Task: estimate the HSE result for GaV3O6 [P1, no. 1].
Answer: HSE06 band gap reduction on ferromagnetic spin alignment 0.35 eV and HSE06 band gap E_g for ferromagnetic ordering 2.09 eV